[rev-vdW-DF2] C15 NaPt2: calculated band gap = 0.00 eV
[r2SCAN] MnZnGe in P4/nmm: largest atomic moment = 3.95 μB, magnetisation = 0.00 T, size of the spin polarisation at Fermi level = 0.0 %, lead of parallel spins over the best other order = -219 meV per magnetic atom